B3LYP predicts that CuBSeS (I212121) (1/1 superlattice) has a median optical transition energy of 7.051 eV.
DFT-r2SCAN gives Ag2SiTeSe2 (Cmc21) a median optical transition energy of 4.331 eV.
PBEsol+D3 predicts that Al2SeSBr2 (Pm) has a median optical transition energy of 6.897 eV.
G0W0+BSE gives ordered Sn0.5Ge0.5Se2 (I-4) (1/1 superlattice) a median optical transition energy of 5.074 eV.